Calculated properties

HSE12s gives the Ga2PdMn(110) surface [P4/mmm, tetragonal] (film 7.9 angstroms in thickness) (remark: doubtful) a work function of 4.65 eV.

HSE predicts that the ordered Sn0.5Ge1.5C(11-20) surface [P3m1, trigonal] (film 3.6 angstroms in thickness) has an electron affinity of 4.38 eV.